Computed values

Q: What does r²SCAN with spin–orbit coupling give for electrons in Li2ZnSnSe4 (Pc)?
A: The S at carrier concentration 1e+18 cm⁻³ and T = 900 K is -649 μV/K, the S at carrier concentration 1e+19 cm⁻³ and T = 900 K is -453 μV/K, the S at carrier concentration 1e+20 cm⁻³ and T = 900 K is -272 μV/K and the S at carrier concentration 1e+21 cm⁻³ and T = 900 K is -121 μV/K.

Q: What does r²SCAN with spin–orbit coupling give for conduction-band electrons in monoclinic GaH2P3O10·2H2O (P2/c)?
A: The S at carrier concentration 1e+18 cm⁻³ and T = 900 K is -550 μV/K, the S at carrier concentration 1e+19 cm⁻³ and T = 900 K is -354 μV/K and the S at carrier concentration 1e+20 cm⁻³ and T = 900 K is -169 μV/K.